We ran r2SCAN+rVV10 on tetragonal GeSeTh₂ [I4₁/amd] and found that its ρ_calc is 9.43 g cm⁻³, its E_compound − E_competing phases is -7 meV/atom, its cohesive energy (E_coh) is 6.27 eV per atom and its Fermi-level density of states is 0.63 per eV per atom.